Simulation summary

| crystal | symmetry | experiment | theory | K0 [GPa] |
|---|---|---|---|---|
| HfSSe | P3m1 | - | PBE+D3(BJ) | 38 |
| ZnO | P42/mnm | ZnO (wurtzite, P63mc): bulk modulus 143 GPa | LDA+U | 154 |
| ordered Si0.5Ge0.5 | P63/mmc | - | GFN1-xTB (tight binding) | 104 |
| InAlO3 | Pm-3m | - | MACE-MPA-0 (machine-learned potential) | 146 |
| Pb2SnNbO6 | P4/mmm | - | MACE-MPA-0 (machine-learned potential) | 133 |
| Ag4InBi | R3 | - | PET-OMat-S (machine-learned potential) | 61 |
| Fe3PtCo2 | P4/mmm | - | PET-OMat-S (machine-learned potential) | 189 |
| YMn3Nb3Ge6 | P6mm | - | MACE-MPA-0 (machine-learned potential) | 130 |